DFT results

When the point defect Ir_Pt in L12 MnPt3 (with 8.33% iridium) is calculated with PBEsol+DMFT, the highest long-lived on-site d-electron moment in the paramagnetic (PM) phase is 3.817 μB and the highest instantaneous on-site magnetic moment of the d electrons is 3.945 μB.

We ran PBEsol+DMFT on CoNiInSb (space group Pmma, #51) and found that its highest long-lived on-site d-electron moment in the paramagnetic (PM) phase is 0.503 μB and its highest instantaneous on-site magnetic moment of the d electrons is 1.441 μB.

When the point defect Zn_Mn in AlB2-type manganese diboride (site fraction 1/8) is calculated with PBEsol+DMFT, the highest long-lived on-site d-electron moment in the paramagnetic (PM) phase is 2.357 μB and the highest instantaneous on-site magnetic moment of the d electrons is 2.872 μB.

We ran PBEsol+DMFT on CoNi(11-20) (space group P-6m2, #187) (6.1 Å thick film) and found that its highest long-lived on-site d-electron moment in the paramagnetic (PM) phase is 1.641 μB, its highest instantaneous on-site magnetic moment of the d electrons is 1.883 μB and its ratio of the quasiparticle effective mass to the band mass is 3.482.